| crystal | space group | system | theory | remark | result |
|---|---|---|---|---|---|
| CuZn2GaTe4 | I-42m | holes | HSE06 + SOC | - | highest power factor over relaxation time (300 K) 5.3 ×10¹⁰ W/(m K² s); highest power factor over relaxation time (600 K) 16 ×10¹⁰ W/(m K² s); highest power factor over relaxation time (900 K) 31 ×10¹⁰ W/(m K² s) |
| CaTiP2O8 | C2/m, #12 | hole-type charge carriers | HSE06 + SOC | - | highest power factor over relaxation time (300 K) 16 ×10¹⁰ W/(m K² s); highest power factor over relaxation time (600 K) 26 ×10¹⁰ W/(m K² s); highest power factor over relaxation time (900 K) 31 ×10¹⁰ W/(m K² s) |
| C2H6KN4O4P | Fdd2 | electrons | HSE06 + SOC | The electrons are so heavy that they may hop rather than move in bands, which the calculation assumes | highest power factor over relaxation time (300 K) 9.2 ×10¹⁰ W/(m K² s); highest power factor over relaxation time (600 K) 12 ×10¹⁰ W/(m K² s); highest power factor over relaxation time (900 K) 13 ×10¹⁰ W/(m K² s) |
| SnCa4S5 | I4, #79 | hole-type charge carriers | r2SCAN + SOC | - | highest power factor over relaxation time (300 K) 39 ×10¹⁰ W/(m K² s); highest power factor over relaxation time (600 K) 57 ×10¹⁰ W/(m K² s); highest power factor over relaxation time (900 K) 65 ×10¹⁰ W/(m K² s) |
| BiGa8As7 | F-43m, #216 | hole-type charge carriers | r2SCAN + SOC | The undoped crystal's own electrons and holes change the coefficient by 10 μV/K or more up to 10¹⁹ per cm³ at 300 K, up to 10¹⁹ at 600 K and up to 10²⁰ at 900 K, and the second set's often at heavier doping and lower temperature too. Those values, of which some even have their sign reversed, hang on the gap, and on giving electrons and holes the same relaxation time. r2SCAN can close a real gap | highest power factor over relaxation time (with a coefficient of at least 100 microvolt per K, 600 K) 13 ×10¹⁰ W/(m K² s) |
| ZnMgTe2 | R3m, #160 | hole-type charge carriers | HSE06 + SOC | - | highest power factor over relaxation time (300 K) 6.6 ×10¹⁰ W/(m K² s); highest power factor over relaxation time (600 K) 19 ×10¹⁰ W/(m K² s); highest power factor over relaxation time (900 K) 32 ×10¹⁰ W/(m K² s) |
| MgSe | R3m | holes | r2SCAN + SOC | - | highest power factor over relaxation time (300 K) 8.6 ×10¹⁰ W/(m K² s); highest power factor over relaxation time (600 K) 20 ×10¹⁰ W/(m K² s); highest power factor over relaxation time (900 K) 35 ×10¹⁰ W/(m K² s) |
| Ga2Cu2TeS3 | C2, #5 | hole-type charge carriers | r2SCAN + SOC | The undoped crystal's own electrons and holes change the coefficient by 10 μV/K or more up to 10¹⁸ per cm³ at 900 K, and the second set's often at heavier doping and lower temperature too. Those values hang on the gap, and on giving electrons and holes the same relaxation time. r2SCAN usually makes a gap too narrow. HSE06 gives these bands a gap of 1.74 eV | highest power factor over relaxation time (with a coefficient of at least 100 microvolt per K, 300 K) 9.9 ×10¹⁰ W/(m K² s) |